Simulation summary

1. Hf$_{2}$ZrCr$_{2}$N$_{5}$ (hafnium zirconium chromium nitride) (R3m), (0001) in-plane biaxial strain of +1%: PBEsol electronic density of states near the Fermi level (within about 0.2 eV) 0.315 states/eV per atom, electron spin polarization in an energy window around E$_{F}$ -10.38 %, largest on-site spin moment 2.385 μB, strain energy E$_{s}$ 3.118 meV atom⁻¹, ⟨σ$_{∥}$⟩ (tension positive) 4.970 GPa
2. fcc CoH: r2SCAN net magnetization 0.71 μ_B/atom